formula & theory & remark & result \\
\hline
single S atom adsorbed on W(110) & RPBE & not checked against measurements & ΔE_ads from the free atom (negative = exothermic) -5.829 eV \\
protolysis of Al(N(CH₃)₂)3 by HBr in the gas phase, giving Al(N(CH₃)₂)2Br and HN(CH₃)₂ & ωB97M-V//ωB97X-D3(BJ) & - & Δ_rH(298 K) -79.8 kJ mol⁻¹; free enthalpy of reaction Δ_rG at 100 °C and 1 bar -94.2 kJ mol⁻¹; free enthalpy of reaction Δ_rG at 200 °C and 1 bar -98.0 kJ mol⁻¹; free enthalpy of reaction Δ_rG at 300 °C and 1 bar -101.6 kJ mol⁻¹; free enthalpy of reaction Δ_rG at 400 °C and 1 bar -105.2 kJ mol⁻¹ \\